Compound, Space group, Method, Result
orthorhombic YCuSnSe2S, No. 63, r2SCAN, magnitude of the S quadrupole coupling constant 10.3 MHz; highest nuclear quadrupole resonance frequency of sulfur 5.48 MHz
monoclinic NaVO2(IO3)2·H2O, No. 4, r²SCAN+rVV10, magnitude of the V quadrupole coupling constant 5.82 MHz; highest nuclear quadrupole resonance frequency of vanadium 1.18 MHz
monoclinic CaIn2Sn6, No. 12, r2SCAN, magnitude of the In quadrupole coupling constant 92.5 MHz; highest nuclear quadrupole resonance frequency of indium 14.2 MHz
rhombohedral TlCd(NO2)3, No. 146, r2SCAN, magnitude of the N quadrupole coupling constant 5.35 MHz; highest nuclear quadrupole resonance frequency of nitrogen 4.40 MHz
triclinic MgIn2VO6, No. 1, r²SCAN+U, magnitude of the V quadrupole coupling constant 8.52 MHz; highest nuclear quadrupole resonance frequency of vanadium 1.82 MHz
tetragonal Sc2Ni2Sn, No. 127, r2SCAN, magnitude of the Ni quadrupole coupling constant 28.4 MHz; highest nuclear quadrupole resonance frequency of nickel 14.8 MHz; zz component of the Sn electric-field-gradient tensor in its principal axis system 13.6 ×10²¹ V/m²; tin electric field gradient (EFG) asymmetry parameter 0.00
monoclinic La6BiAs2S3, No. 12, r²SCAN+rVV10, magnitude of the As quadrupole coupling constant 10.1 MHz; highest nuclear quadrupole resonance frequency of arsenic 5.08 MHz
tetragonal Cs2HgO2, No. 139, r²SCAN+rVV10, magnitude of the O quadrupole coupling constant 8.76 MHz; highest nuclear quadrupole resonance frequency of oxygen 2.63 MHz